Calculations on Pt [Fm-3m] with DFT-LDA yield a D(E) averaged from about 0.2 eV below to about 0.2 eV above EF of 1.753 states/eV per atom and an average band velocity magnitude at EF of 4.415 10⁵ m/s.
With DFT (PBEsol), we obtain for Sc4Te2Se [R-3m] a D(E) averaged from about 0.2 eV below to about 0.2 eV above EF of 1.003 states/eV per atom.
Calculations on TiMoCu [F-43m] with WC yield a D(E) averaged from about 0.2 eV below to about 0.2 eV above EF of 1.401 states/eV per atom, an average band velocity magnitude at EF of 1.878 10⁵ m/s, a spin polarization near the Fermi level of -6.41 % and a largest on-site spin moment of 1.005 μB.
With DFT (r2SCAN), we obtain for MnFePd3Ni3 [Pmmm] (uniaxial strain ∥ [010]: +1.6%) a D(E) averaged from about 0.2 eV below to about 0.2 eV above EF of 0.482 states/eV per atom, a spin polarization near the Fermi level of -43.68 %, a largest on-site spin moment of 4.002 μB, a strain-induced change in total energy of 1.583 meV per atom and a uniaxial stress (tension positive) of 2.520 GPa.
Calculations on rutile RuO2 (uniaxial strain ∥ [001]: +0.5%) with PW91 yield a D(E) averaged from about 0.2 eV below to about 0.2 eV above EF of 0.579 states/eV per atom, a strain-induced change in total energy of 0.308 meV per atom and a uniaxial stress (tension positive) of 1.988 GPa.
With revTPSS, we obtain for FeNi [P-6m2] a D(E) averaged from about 0.2 eV below to about 0.2 eV above EF of 0.837 states/eV per atom, an average band velocity magnitude at EF of 3.414 10⁵ m/s, a spin polarization near the Fermi level of -61.41 % and a largest on-site spin moment of 2.598 μB. In the lab, Fe0.5Ni0.5 (alloy, Fm-3m) shows an ordered moment of 2.6 μB (for Fe, neutron diffraction and magnetometry).
With rSCAN, we obtain for Hf3Zr2N5 [R-3m] a D(E) averaged from about 0.2 eV below to about 0.2 eV above EF of 0.303 states/eV per atom.
With r²SCAN+rVV10, we obtain for TiSnSe4 [P2/m] (pressure: 4 GPa) a D(E) averaged from about 0.2 eV below to about 0.2 eV above EF of 0.228 states/eV per atom.